Computed values

Q: What does r²SCAN+rVV10 give for the (31-1) face of Se2Te2Y3 (space group C2/m)?
A: The surface formation energy is 0.55 J m-2.